DFT results

Crystal & Symmetry & Functional & Remark & Formation energy from the elements [eV/atom] & experiment \\
\hline
Ta3NbO10 & Pmm2 & PBEsol & doubtful: it includes the strain energy of another functional's geometry & -2.90 & - \\
GeSi7 & P3m1 & PBEsol & - & 0.02 & - \\
SrCaFeBiO6 & F-43m & PBEsol & not the ground state & -1.87 & - \\
Cs1 F6 Na1 Ni1 & No. 216 & PBEsol & - & -2.14 & - \\
AuAg7InSn & Pm & LAK & - & 0.06 & - \\
K1 Zn2 & No. 227 & PBE & - & 0.11 & - \\
C1 Cr2 N1 W4 & No. 164 & TPSS & doubtful: it includes the strain energy of another functional's geometry & 0.28 & - \\
Se3 W1 & No. 130 & AM05 & doubtful: it includes the strain energy of another functional's geometry & -0.06 & - \\
K3 Nb1 O9 Ta2 & No. 164 & SevenNet-l3i5 (machine-learned potential) & - & -2.59 & - \\
57R-SiC & - & PBE & doubtful: it includes the strain energy of another functional's geometry & -0.24 & SiC (phase not stated): formation enthalpy = -66.2 kJ/mol (298 K) \\
Nb3AlC2 & P63/mmc & optB88-vdW & doubtful: it includes the strain energy of another functional's geometry & -0.64 & - \\
Cd2 Sc3 Ta3 & No. 115 & PET-OMat-S (machine-learned potential) & - & 0.15 & - \\